DD-r2SCANH predicts that the Fe_Cd defect in α-CdP2 (12.5% Fe substitution) has a computed widest gap near the Fermi level of 1.661 eV, a computed gap between filled and empty levels of 1.661 eV, a net spin moment of the cell of 4 μB and a largest spin moment on one atom of 3.501 μB. When undoped CdP2 (phase not stated) is measured, the band gap is 2.02 eV.
DFT (LDA) predicts that a 2D form of Bi2Sb4SeTe8 has a computed widest gap near the Fermi level of 0.619 eV and a computed gap between filled and empty levels of 0.619 eV.
DFT (LDA) gives a neutral Zn vacancy (site 3 of 6) in Zn6SeTe5 in Cm (36-atom cell) a computed widest gap near the Fermi level of 0.836 eV and a computed gap between filled and empty levels of 0.000 eV.
GW (G0W0@r2SCAN) predicts that Cl substituting for O (3-fold site) in Y2ScAlO6 in C2/m (1 in 36) has a computed widest gap near the Fermi level of 4.137 eV and a computed gap between filled and empty levels of 1.806 eV.
DD-RSH-CAM predicts that the neutral Mo_i defect in K2MoO2S2 in C2/c, monoclinic (periodic cell with 28 atoms) has a computed widest gap near the Fermi level of 3.212 eV, a computed gap between filled and empty levels of 3.212 eV, a net spin moment of the cell of 2 μB and a largest spin moment on one atom of 1.309 μB.
hybrid DFT (HSE06) predicts that the Sc_Sr defect in BaSr2S3 in Immm, orthorhombic (1/10 substitution) has a computed widest gap near the Fermi level of 3.078 eV and a computed gap between filled and empty levels of 0.000 eV.
hybrid DFT (HSE06) predicts that the Br_S defect (site 2 of 2) in MgCu2SiS3Se in Cm, monoclinic (1/12 substitution) has a computed widest gap near the Fermi level of 1.163 eV, a computed gap between filled and empty levels of 1.163 eV, a net spin moment of the cell of 1 μB and a largest spin moment on one atom of 0.265 μB.
r2SCAN+D3(BJ) gives Si substituting for C in H6CdI2C2N2O2 in P-1 (1 in 4) a computed widest gap near the Fermi level of 3.655 eV and a computed gap between filled and empty levels of 3.655 eV.